crystal, symmetry, theory, result, experimental value
tetragonal HfRaS3, I4/mcm, r2SCAN+rVV10, density 6.66 g/cm³; energy above competing phases -14 meV/atom; cohesive energy 5.65 eV/atom, -
tetragonal Al6Pt, P4/mmm, r2SCAN+rVV10, density 5.10 g/cm³; energy above competing phases 96 meV/atom; cohesive energy 4.40 eV/atom; states at Fermi level 0.36 per eV per atom, -
tetragonal AlPS4Zn4, I-4, r2SCAN, density 3.75 g/cm³; energy above competing phases 25 meV/atom; cohesive energy 3.38 eV/atom, -
tetragonal Bi4Br2O9Te2, P4mm, r2SCAN+rVV10, density 8.20 g/cm³; energy above competing phases 26 meV/atom; cohesive energy 3.84 eV/atom, -
monoclinic HgNbO3, C2/m, r2SCAN+D4, density 6.57 g/cm³; energy above competing phases 51 meV/atom, -
tetragonal Br2Sr7Tl6, I4/mmm, r2SCAN, density 6.72 g/cm³; energy above competing phases 42 meV/atom; cohesive energy 2.70 eV/atom; states at Fermi level 0.37 per eV per atom, -
CaNiIn4, Cmcm, r2SCAN, density 6.90 g/cm³; energy above competing phases 14 meV/atom; cohesive energy 3.10 eV/atom; states at Fermi level 0.33 per eV per atom, -
rhombohedral Bi2Li3Pd2, R3m, PBEsol, density 8.35 g/cm³; states at Fermi level 0.39 per eV per atom, -
NbBO4, I41/amd, r2SCAN+rVV10, density 5.26 g/cm³; energy above competing phases -73 meV/atom; cohesive energy 6.94 eV/atom, "density = 5.27 g/cm³ (zircon type, X-ray density)"
monoclinic AlBaBeI7, P2_1, r2SCAN+rVV10, density 4.07 g/cm³; energy above competing phases 66 meV/atom; cohesive energy 3.07 eV/atom, -
tetragonal Mg2N4ScTa, I-4m2, r2SCAN, density 6.48 g/cm³; cohesive energy 5.83 eV/atom, -
triclinic Cs2Ge2Hg3S8, P-1, r2SCAN+rVV10, density 5.06 g/cm³; energy above competing phases -1 meV/atom; cohesive energy 3.10 eV/atom, -
cubic H2KNa, Fd-3m, r2SCAN+rVV10, density 1.51 g/cm³; cohesive energy 1.95 eV/atom, -
orthorhombic Cd2K2PSn, Pmma, r2SCAN, density 4.24 g/cm³; energy above competing phases 78 meV/atom; cohesive energy 2.04 eV/atom; states at Fermi level 0.30 per eV per atom, -
orthorhombic CrO3, Ama2, r2SCAN+rVV10, density 3.02 g/cm³; energy above competing phases 42 meV/atom; cohesive energy 4.73 eV/atom, "density = 2.8 g/cm³, cohesive energy = 4.4911 eV per atom (rhombic, 0 K)"
tetragonal Ca3F4Tl, P4/mmm, PBE, density 4.47 g/cm³; energy above competing phases 58 meV/atom; cohesive energy 4.54 eV/atom; states at Fermi level 0.27 per eV per atom, -
monoclinic NaO4VZn, Pc, r2SCAN, density 3.14 g/cm³; energy above competing phases 14 meV/atom; cohesive energy 4.89 eV/atom, -
rhombohedral IrLi3Sn, R3m, r2SCAN, density 6.99 g/cm³; cohesive energy 3.36 eV/atom; states at Fermi level 0.352 per eV per atom, -
monoclinic F24Ge2Sn4Ti3, P2_1/c, rev-vdW-DF2, density 4.14 g/cm³; energy above competing phases -4 meV/atom, -
tetragonal CoLiP, P4/nmm, r2SCAN, density 4.10 g/cm³; energy above competing phases 19 meV/atom; cohesive energy 3.88 eV/atom; states at Fermi level 0.39 per eV per atom, -
SbAsF6, Fdd2, PBEsol, density 3.84 g/cm³, -
rhombohedral As2Ge3Pt4Se3, R3, r2SCAN, density 10.40 g/cm³; energy above competing phases 13 meV/atom; cohesive energy 4.57 eV/atom, -
tetragonal AuB2Ba2Ru2, I4/mmm, PBEsol, density 7.87 g/cm³; states at Fermi level 0.93 per eV per atom, -
rhombohedral AgO3Ta, R-3c, r2SCAN, density 9.23 g/cm³; energy above competing phases -1 meV/atom; cohesive energy 6.10 eV/atom, AgO3Ta (perovskite type): density = 9.244 g/cm³ (X-ray cell volume)
BaCuH, R-3m, r2SCAN+rVV10, density 5.05 g/cm³; energy above competing phases 104 meV/atom; cohesive energy 3.13 eV/atom; states at Fermi level 0.59 per eV per atom, -
rhombohedral CdGe2O6Zn, R3, r2SCAN, density 6.56 g/cm³; energy above competing phases 29 meV/atom; cohesive energy 4.42 eV/atom, -
orthorhombic BKNa2O3, Pmmn, r2SCAN, density 2.58 g/cm³; energy above competing phases -20 meV/atom; cohesive energy 4.68 eV/atom, -
Tl4UO5, I4/m, r2SCAN, density 9.59 g/cm³; cohesive energy 4.62 eV/atom, -
monoclinic B2S4Sr, Cc, r2SCAN, density 2.53 g/cm³; energy above competing phases 12 meV/atom; cohesive energy 4.80 eV/atom, -
monoclinic CaCs2HfO4, P2_1/m, r2SCAN, density 5.25 g/cm³; energy above competing phases 59 meV/atom; cohesive energy 5.41 eV/atom, -
trigonal LiO4RbW, P31c, r2SCAN, density 4.45 g/cm³; cohesive energy 5.49 eV/atom, -
Ba2Al2GeSi, P-6m2, r2SCAN+rVV10, density 4.27 g/cm³; energy above competing phases 1 meV/atom; cohesive energy 4.00 eV/atom; states at Fermi level 0.46 per eV per atom, -